Calculated properties

Q: What does PET-OMat-S (machine-learned potential) give for Sc substituting for Y in YIrGa in Pnma (1 in 8)?
A: The substitution energy is 0.18 eV.

Task: estimate the DFT-HSE06 result for Sr-site La in Sr$_{3}$MoO$_{6}$ (strontium molybdenum oxide) in R$\bar{3}$ (1 in 12).
Answer: lattice constant a 9.813 Å, lattice constant c 11.43 Å, mean distance from the doped site to its 6 nearest neighbours 2.428 Å and change in volume per atom 0.310 %

Q: What does DFT-PBEsol give for Ti$_{4}$Ru$_{5}$Ge (titanium ruthenium germanide) in P4/mmm?
A: The shear modulus (Hill average) is 113.2 GPa, the Young's modulus (Hill average) is 293.0 GPa, the elastic constant C11 is 439.5 GPa, the elastic constant C12 is 132.8 GPa, the elastic constant C13 is 135.3 GPa and the elastic constant C33 is 445.9 GPa.

Task: estimate the DFT-PBEsol result for the (100) surface plane of VNbO$_{4}$ (vanadium niobium oxide) in Cmm2 (13.1 Å film).
Answer: mean distance to the nearest neighbour 1.897 Å, distance between the film's outermost nuclei 12.50 Å and shortest distance between two atoms 1.772 Å

Q: What does r²SCAN+D3(BJ) give for the (100) surface plane of Au-Ag compound Au$_{2}$Ag in Cmcm (8.2 Å film)?
A: The surface energy is 1.44 J/m2.

Task: estimate the SevenNet-0 (machine-learned potential) result for laurionite-type HPbOI(010) (4.2 Å film).
Answer: surface energy 0.13 J/m2

Q: What does DFT-HSE06 give for Al-site Mg (site 4 of 6) in Al$_{3}$AsSb$_{2}$ in Pm (1 in 12) (remark: doubtful: it includes the strain energy of another functional's geometry)?
A: The substitution energy is 0.62 eV.

Task: estimate the r²SCAN+SOC result for Hg-site Sb in CdHgZn$_{2}$Te$_{4}$ (cadmium mercury zinc telluride) in P$\bar{4}$m2 (1 in 4).
Answer: calculated widest gap near the Fermi level 0.653 eV and calculated gap between filled and empty levels 0.000 eV

Task: estimate the DFT-HSE06 result for O-site Br (6-fold site) in BaZrO$_{3}$ (barium zirconium oxide) in I4/mcm (1 in 24) (remark: doubtful: it includes the strain energy of another functional's geometry).
Answer: substitution energy 6.20 eV

Q: What does DFT-PBEsol give for a neutral P interstitial in Ca$_{2}$MnPd$_{7}$P$_{3}$ (calcium manganese palladium phosphide) in I$\bar{4}$m2 (26-atom cell)?
A: The largest shift of a host atom is 0.199 Å.

Q: What does DFT-HSE06 give for the neutral O interstitial in Mg-Y-Ag compound Mg$_{2}$YAg in Cmcm (32-atom cell)?
A: The density of states within about 0.4 eV of the Fermi level is 0.477 states/eV per atom.

Task: estimate the DFT-HSE06 result for Ru-site Cd (site 1 of 3) in Ru$_{7}$B$_{3}$ (ruthenium boride) in P6$_{3}$mc (1 in 28).
Answer: density of states within about 0.4 eV of the Fermi level 0.578 states/eV per atom